r2SCAN meta-GGA run on Zr4Zn3 (P6/mmm, #191), (10-11)-oriented surface finished: E_surf = 1.77 J m⁻²
r2SCAN meta-GGA run on CaNi3 (R-3m, #166) (remark: the magnetic order is undecided) finished: net magnetization = 0.26 μB/atom
r2SCAN meta-GGA run on CaGa2O4 (P21/c), (100) surface finished: E_surf = 1.16 J m⁻²
r²SCAN+rVV10 run on AgGa15Bi8P8 (C2, #5) finished: density = 6.36 g/cc, formation energy with respect to competing phases = 105 meV atom⁻¹, cohesive energy Ec = 3.20 eV atom⁻¹, DOS at the Fermi level = 0.19 per eV per atom
RPBE run on MgHfIn2 (P4/mmm, #123), (111)-oriented surface (remark: on (111), next to Hf and Mg) finished: RPBE dissociative adsorption energy of H2O (adjacent fragments) = -1.61 eV
r²SCAN+rVV10 run on PtSbTe (P213) finished: ΔEf = -0.43 eV atom⁻¹
r2SCAN meta-GGA run on corundum-type Ti2O3 (R-3c) finished: ΔEf = -3.16 eV atom⁻¹ [experimental value: formation enthalpy -1520.9 kJ/mol (β, 298 K)]
HSE06 hybrid DFT run on K2NiF4-type Sr2ZrO4 finished: calculated minimum direct band gap = 4.95 eV, calculated band gap with SOC = 4.73 eV
r2SCAN meta-GGA run on CuAgBe4 (F-43m, #216) finished: net magnetization = 0.00 μB/atom
r2SCAN meta-GGA run on CaZnSi (P63/mmc), (0001) surface finished: vacuum work function = 1.55 eV
ensemble Monte Carlo (on r²SCAN's valleys corrected by HSE06) run on BeGeN2 (Pmc21), bands: hse06, direction: fastest, kelvin: 300, field: 100, length: 50 finished: electron peak velocity v_peak = 2.58 10⁷ cm/s, electric field to reach 90% of the maximum electron drift velocity = 190 kV/cm, electron drift velocity reduction from E_peak to 2E_peak = 18 %, drift velocity of electrons in an electric field of 100 kV/cm = 1.97 10⁷ cm/s, mean electron energy ⟨E⟩ (F = 100 kV/cm) = 0.083 eV, electron v_avg from x = 0 to 50 nm under an applied field of 100 kV/cm = 1.81 10⁷ cm/s
B3LYP run on Si7C (P-43m, #215) finished: calculated minimum direct band gap = 1.27 eV, density = 2.45 g/cc, formation energy with respect to competing phases = 271 meV atom⁻¹
HSE06, as a correction to r²SCAN run on BiGaTeO6 (P312, #149), (0001)-oriented surface finished: EA (HSE06) = 2.18 eV, ionization energy I from DFT-HSE06 = 5.81 eV
r2SCAN meta-GGA run on AgCdInS3 (Pna21, #33) finished: net magnetization = 0.00 μB/atom
r²SCAN+U+rVV10 run on Ni5O8 (R-3m) finished: volume per atom = 10.1 Å^3/atom
r2SCAN meta-GGA run on HoRh4Si2 (Pnma), (110) surface finished: vacuum work function = 4.01 eV
r2SCAN meta-GGA run on Sr4ZnSi3 (Pmm2, #25) finished: bulk modulus B0 = 39 GPa
HSE06 hybrid DFT run on Ba3Ca2Si2N6 (C2/c, #15) finished: calculated minimum direct band gap = 2.77 eV, calculated band gap with SOC = 2.63 eV
r²SCAN+rVV10 run on Cd3Te2S (Imm2, #44), neutral S vacancy (VS) finished: vacancy-induced change in total magnetic moment = 0.00 μ_B
r2SCAN meta-GGA run on Zn8NiTa15N32 (C2), (010) surface, no spin finished: E_surf = 1.27 J m⁻²
r²SCAN+U run on K2FeF5 (Pnma, #62) finished: shear modulus = 23 GPa, elastic modulus (E) = 57 GPa
r2SCAN meta-GGA run on Ca2Au6Ge3 (P-62m) finished: net magnetization = 0.00 μB/atom
r²SCAN+U run on AgFe2Mo3O12 (P-1, #2) finished: net magnetization = 0.00 μB/atom
r2SCAN meta-GGA run on PoO2 (Fm-3m) finished: density = 9.87 g/cc, formation energy with respect to competing phases = 73 meV atom⁻¹, cohesive energy Ec = 3.63 eV atom⁻¹ [experimental value: density 8.9 g/cm³]
HSE06 hybrid DFT run on Cu2HgGeTeS3 (Cm) finished: calculated minimum direct band gap = 0.91 eV, density = 5.84 g/cc, formation energy with respect to competing phases = 61 meV atom⁻¹
DD-RSH-CAM run on Mg(BF4)F (C2/c) finished: calculated DD-RSH-CAM Eg(min. direct) − Eg(fundamental) = 0.03 eV
r2SCAN meta-GGA run on Zr4Fe4Ge7 (I4/mmm, #139) finished: volume per atom = 15.7 Å^3/atom
r2SCAN meta-GGA run on PrIn2Sn (P4/mmm) finished: bulk modulus B0 = 58 GPa
r²SCAN+rVV10, averaged at 300 K run on CdBeO2 (I-42d, #122) finished: direction-averaged hole mass = 2.74 m_e
r²SCAN+rVV10 run on OsMo7Se16 (P1, #1) finished: shear modulus = 29 GPa, elastic modulus (E) = 72 GPa
r²SCAN+U run on CaV4O9 (P4/n, #85) finished: density = 3.73 g/cc, formation energy with respect to competing phases = 8 meV atom⁻¹
the study of a defect (r²SCAN, against HSE06's band edges) run on 2H-carborundum (P63mc, #186), Cu on the Si site (CuSi) finished: ΔHf of the defect at EF = E_VBM + Eg/2 in its most favorable growth limit = 4.46 eV